DFT results

1. MgZr2Ge (P4/mmm): r2SCAN mean atomic volume 19.7 A^3/atom
2. Li5Cd4 (P-3m1): AM05 near-Fermi-level density of states (DOS, window half-width ≈ 0.2 eV) 0.372 states/eV per atom
3. NiB (nickel monoboride) (P63/mmc): r2SCAN near-Fermi-level density of states (DOS, window half-width ≈ 0.2 eV) 0.529 states/eV per atom, average band velocity magnitude at EF 4.185 10⁵ m/s
4. MgZnPbSnSe4 (P2/m): LDA (remark: doubtful: it includes the strain energy of another functional's geometry) heat of formation -0.57 eV per atom
5. Nb4C2SeSTe2 (Cm), +1% biaxial strain in the (100) plane: vdW-DF-C09 (remark: doubtful) near-Fermi-level density of states (DOS, window half-width ≈ 0.2 eV) 0.188 states/eV per atom
6. Tl2Ga2Se3Te (R3m), +2.4% biaxial strain in the (0001) plane: r2SCAN+D3(BJ)-ATM ΔE vs. the undeformed cell 8.049 meV atom⁻¹, average of the two in-plane principal stresses (tension taken as positive) 1.763 GPa
7. KLiTe (P-6m2): optPBE-vdW elastic stiffness coefficient c33 30.04 GPa, elastic stiffness coefficient c44 8.25 GPa, Poisson's ratio from the Hill-averaged bulk and shear moduli 0.231, vL (polycrystal) 3.440 km s⁻¹, transverse wave speed cT in a polycrystalline solid 2.034 km s⁻¹, Debye temperature from elastic wave velocities 210.7 K
8. Ti2CoAl8 (P4/mmm): PBEsol heat of formation -0.42 eV per atom
9. TiNiIn5 (P4/mmm): HSE12 min. optical phonon freq. at Γ (imag. as negative) 74.72 1/cm
10. Ta2Nb2CN (P3m1): WC heat of formation -0.79 eV per atom
11. H2AsPZrO6 (P3): LDA mean atomic volume 12.2 A^3/atom
12. Cs2RbTlPd2S4 (Cm): HSE06 mean atomic volume 28.6 A^3/atom